## SrPtSeO<sub>6</sub> [#149]
BEEF-vdW results
softest optical mode frequency at q = 0 (negative if unstable): 118.8 cm^-1

## francium indium oxide (FrInO<sub>2</sub>) [#122], -1% [100] uniaxial strain
DFT-r2SCAN results
softest optical mode frequency at q = 0 (negative if unstable): 57.05 cm^-1
ε<sub>∞</sub> (isotropic average): 3.717
directionally averaged long-wavelength refractive index: 1.928

## PbGaAlSe4 [P4/nbm]
MACE-MPA-0 (machine-learned potential) results
softest optical mode frequency at q = 0 (negative if unstable): 16.65 cm^-1

## In<sub>2</sub>AlSbAs<sub>2</sub> [#156]
DFT-r2SCAN results
softest optical mode frequency at q = 0 (negative if unstable): 34.87 cm^-1
isotropic average of the lattice thermal conductivity tensor at 300 K: 11.54 W m⁻¹ K⁻¹
300 K lattice thermal conductivity (LTC) transverse to the c axis: 12.88 W m⁻¹ K⁻¹
lattice thermal conductivity (κ<sub>xx</sub> + κ<sub>yy</sub> + κ<sub>zz</sub>)/3 at 300 K with one isotope per element: 11.57 W m⁻¹ K⁻¹

## ordered In<sub>0.5</sub>GaAl<sub>0.5</sub>NAs [#6]
DFT-r2SCAN results
softest optical mode frequency at q = 0 (negative if unstable): 56.13 cm^-1

## Rb<sub>2</sub>PI<sub>5</sub> [#107]
HISS results
softest optical mode frequency at q = 0 (negative if unstable): 12.99 cm^-1

## Ru<sub>3</sub>Pd<sub>3</sub>Ge<sub>2</sub>Si [#38]
MACE-MPA-0 (machine-learned potential) results
remark: doubtful: it relaxed to a cell whose proportions differ from the given one's by over 8%
softest optical mode frequency at q = 0 (negative if unstable): 52.80 cm^-1

## TaNbRu4Ni2 [I4/mmm]
DFT-PBEsol results
softest optical mode frequency at q = 0 (negative if unstable): 87.15 cm^-1

## Ru-Au compound RuAu<sub>3</sub> [#65]
DFT-PBEsol results
softest optical mode frequency at q = 0 (negative if unstable): 46.99 cm^-1

## lithium cobalt oxide (Li<sub>3</sub>CoO<sub>4</sub>) [#65], at the lattice parameters of Li<sub>3</sub>IrO<sub>4</sub>
DFT-PBEsol results
softest optical mode frequency at q = 0 (negative if unstable): 29.77 cm^-1

## Sr2PtH4 [I4/mmm]
PET-OMAD-S (machine-learned potential) results
softest optical mode frequency at q = 0 (negative if unstable): 84.07 cm^-1

## ordered Rb<sub>0.5</sub>K<sub>0.5</sub>IO<sub>3</sub> [#6]
SevenNet-0 (machine-learned potential) results
softest optical mode frequency at q = 0 (negative if unstable): -44.40 cm^-1